{"compound": "m-ZrO₂", "system": "complex of Zr-site Ti and O-site C (Ti_Zr–C_O)", "method": "r2SCAN", "metastable ε(-2/-1) − E_v [eV]": 2.19}
{"compound": "monoclinic HfO2", "space_group": "P21/c", "system": "C on O's site next to Sn on Hf's site", "method": "r2SCAN", "remark": "some electrons of C_O–Sn_Hf(-4) may be the host's own", "metastable ε(-4/-3) − E_v [eV]": 4.65}
{"compound": "HfZrO4", "space_group": "Pc", "system": "Al on Zr's site next to Y on Hf's site, an ordered alloy", "method": "HSE06", "metastable acceptor ionization energy (-1/0) [eV]": 1.73, "metastable E_c − ε(-1/0) [eV]": 3.86, "metastable ε(-2/-1) − E_v [eV]": 1.24, "metastable E_c − ε(-2/-1) [eV]": 4.34}